Calculations on an In atom (bonded to 5 O at 2.02 to 2.15 Å; 4.2 Å from the defect's centre; 4.7 Å into the amorphous InGaZnO4 from the interface) at interstitial O (charge +1; spin moment 1 μB; 2.7 Å into the amorphous InGaZnO4 from the interface) in a stack of a-SiO2 on a-InGaZnO4 with HSE06 ΔSCF (remark: atoms' shifts narrowly missed their lab check; one small model of the interface; the mean of any spin-split line; includes a wider rearrangement of the stack) yield an In 3d core-level shift with respect to the mean binding energy in the interior of a-InGaZnO4 without the defect of 0.04 eV. With r2SCAN+rVV10, we obtain for the band of the bend of OH bonded to Si (mixed with the rock of CH3 bonded to N; the highest in wavenumber of 4 such; one mode per cell) at the reacting site after the step O-H* + Hf(NMe2)4 → O-Hf(NMe2)3* + HNMe2 on 4H-SiC(0001), with one OH on each top Si atom (1.0 nm² cell) (remark: an idealized termination; the product may have lower forms) a contribution of the assigned motion to the band of 62 %. With rev-vdW-DF2, we obtain for (CH3)3CNH2(ads) on Cl-precovered Ir(111) with an Cl areal density of 6.8 × 10^14 cm⁻² (1.03 nm² surface supercell) (remark: this method missed its lab check on clean surfaces) an adsorption energy ΔE_ads (exothermic negative) of -1.41 eV and an adsorption energy difference from the bare surface (positive if weaker) of 0.16 eV. With PW6B95-D3(BJ)//ωB97X-D3(BJ), we obtain for the gas-phase protolysis Sc(Me-amd)Cp2 + HCl → ScCp2Cl + HMe-amd (HMe-amd: N,N'-dimethylacetamidine, Me-amd: N,N'-dimethylacetamidinate) (remark: the same calculation in ωB97M-V missed its lab check on activation energies) a singlet TS enthalpy at 298 K with respect to the isolated reactants (step 1 of 2) of -36.1 kJ/mol. Calculations on the reaction SiBrCl2* → SiBrCl* + Cl* on Si-terminated HfSi(210) (axes b < c < a) with rev-vdW-DF2 (remark: not checked against measurements) yield a ΔE of reaction with adsorbates at infinite separation of -0.37 eV. With DD-r2SCAN, we obtain for the Hf_Al-C_N associate in AlN (lowest-energy configuration for each charge state) (remark: not checked against measurements) a (0/-1) level relative to the valence band maximum of 6.12 eV, a pressure dependence of the (0/-1) level above E_V, d(E_T − E_V)/dP of 15 meV/GPa and a d[E_C − ε(0/-1)]/dP of 29 meV/GPa. Calculations on an In atom (bonded to 6 O; 3.91 Å from the defect) at an O vacancy holding one H (charge +1; as H on metal; the missing O was bonded to 5 Zn; nearest metals Zn at 1.9 Å, Zn at 2.0 Å, Zn at 2.1 Å, Zn at 2.4 Å and Zn at 2.5 Å) in amorphous In-Zn oxide (In:Zn = 1:2) with r²SCAN (remark: such values missed their lab check, which had only other elements; a learned potential made the glass; the sign means little, as η is near 1) yield a QCC C_Q for In-115 of -135 MHz and an asymmetry parameter η of the electric field gradient tensor of 0.96. With ωB97M-V//ωB97X-D3(BJ), we obtain for the gas-phase reaction SiCl(CH3)2(NH2) + NH3 → SiCl(CH3)(NH2)2 + CH4 an enthalpy of reaction at 298 K of -64.9 kJ/mol, a Gibbs free energy of the products relative to the reactants at 100 °C and 1 bar of -63.3 kJ/mol, a Gibbs free energy of the products relative to the reactants at 200 °C and 1 bar of -63.0 kJ/mol, a Gibbs free energy of the products relative to the reactants at 300 °C and 1 bar of -62.7 kJ/mol and a Gibbs free energy of the products relative to the reactants at 400 °C and 1 bar of -62.3 kJ/mol.